PET-MAD-S 1.6+D3(BJ) (machine-learned potential) run on AlB2N2P [Cm, #8] finished: E_form = -0.64 eV atom⁻¹
PBEsol+D3 run on In5GaSe5S [P3m1, #156], -1.5% [1-100] uniaxial strain finished: average volume per atom = 26.4 Å³ per atom
PET-MAD-S 1.6 (machine-learned potential) run on InGaAsSb [Pm, #6], -4.5% equibiaxial strain in (010) finished: strain energy Es = 40.06 meV per atom, mean in-plane stress σ∥ (positive = tensile) = -5.092 GPa
r2SCAN+D3(BJ) run on CdSn3O4 [Pmm2], at 6 GPa finished: average volume per atom = 15.2 Å³ per atom